{"formula": "rhombohedral Au2SnSb(11-20) slab", "sg": "#160", "case": "6.2 Å thick film", "xc": "HISS+SOC", "work function φ [eV]": 4.65}
{"formula": "tetragonal NbAlC(110) slab", "sg": "#129", "case": "11.1 Å thick film", "xc": "PBEsol", "work function φ [eV]": 3.88}
{"formula": "monoclinic Ta4Mo3(100) slab", "sg": "#12", "case": "10.1 Å thick film", "xc": "PBEsol", "work function φ [eV]": 4.19}
{"formula": "La3Pt4Ge2", "sg": "C2/m", "case": "(110) surface, 8.0 Å film", "xc": "BLYP", "work function φ [eV]": 2.68}
{"formula": "cubic NbMo(110) slab", "sg": "#227", "case": "9.0 Å thick film", "xc": "HSE06", "work function φ [eV]": 4.46}
{"formula": "tetragonal Hf2RuRh(110) slab", "sg": "#123", "case": "6.8 Å thick film", "xc": "r2SCAN", "work function φ [eV]": 4.32}
{"formula": "YCu4P2", "sg": "P42/mnm", "case": "(001) surface, 3.7 Å film", "xc": "optB86b-vdW", "work function φ [eV]": 3.79}
{"formula": "orthorhombic FePt3Cu2(010) slab", "sg": "#65", "case": "11.7 Å thick film", "xc": "HSE06", "work function φ [eV]": 4.99}
{"formula": "Sc6Zn5Sn", "sg": "Cmmm", "case": "(010) surface, 7.1 Å film", "xc": "PBEsol", "work function φ [eV]": 3.88}
{"formula": "tetragonal MnFe4Ni5(110) slab", "sg": "#83", "case": "11.7 Å thick film", "xc": "HSE06", "work function φ [eV]": 3.94}
{"formula": "tetragonal MgAuCu2(100) slab", "sg": "#139", "case": "3.9 Å thick film", "xc": "r2SCAN", "work function φ [eV]": 4.01}
{"formula": "monoclinic Pd5Au(010) slab", "sg": "#12", "case": "4.1 Å thick film", "xc": "r2SCAN", "work function φ [eV]": 4.48}
{"formula": "ScAlGe", "case": "(100) surface slab, approximately 8 Å thick, indexed in the ordered unit cell, with In on the outermost Al sites", "xc": "HSE06", "work function φ [eV]": 3.18}
{"formula": "TaRu3", "case": "(0001) surface slab, ca. 9 Å thick, outermost ruthenium exchanged for cobalt", "xc": "HSE06", "remark": "doubtful: the cells may be in different spin or electronic states, so their differences needn't come from the stated change", "work function φ [eV]": 4.17}
{"formula": "tetragonal PtZn3(100) slab", "sg": "#139", "case": "9.3 Å thick film", "xc": "r2SCAN+SOC", "work function φ [eV]": 4.51}
{"formula": "hexagonal LaRuIn(10-10) slab", "sg": "#189", "case": "6.4 Å thick film", "xc": "HISS", "work function φ [eV]": 2.84}